Calculated properties

formula, space group, functional, volume [Å³ per atom]
Zn2Cl3Br, P3m1, PET-OMat-S+D3(BJ) (machine-learned potential), 22.2